Calculated properties

crystal & space group & functional & remark & highest zone-center phonon frequency [cm-1] \\
\hline
TaNb$_2$Mo & Immm & PBEsol & without LO-TO splitting & 243 \\